Calculated properties

formula & case & theory & remark & electric quadrupole coupling constant C_Q of the O-17 nucleus [MHz] & η$_{Q}$ \\
\hline
amorphous ternary oxide containing indium and gallium in a mole ratio of 1 to 2 & O atom (bonded to 3 Ga; 2.76 Å from the defect) at an O vacancy (charge 0; the missing O was bonded to 2 In and 1 Ga; nearest metals Ga at 1.5 Å, In at 1.8 Å, In at 2.3 Å, Ga at 3.4 Å and Ga at 3.4 Å) & r²SCAN & such values missed their lab check; a learned potential made the glass & 6.29 & 0.15 \\